First-principles data

formula; system; functional; remark; net s spin on the atom (in its PAW sphere) [electrons]; net p spin on the atom (in its PAW sphere) [electrons]; net d spin on the atom (in its PAW sphere) [electrons]
InGaZnO₄ in a low-density amorphous state at 5.24 g/cm³; "In atom (neighbours O at 2.11, 2.12, 2.12, 2.22 and 2.24 Å; nearest metal Ga at 3.35 Å; 4.34 Å from the defect) at an O vacancy (charge +1; the missing O was bonded to 1 In, 1 Ga and 2 Zn; nearest metals In at 1.9 Å, Zn at 2.3 Å, Zn at 2.4 Å, Ga at 2.7 Å and Zn at 3.6 Å)"; r2SCAN meta-GGA; "a learned potential made the glass; this form is never the stable one in HSE06"; 0.003; 0.000; 0.000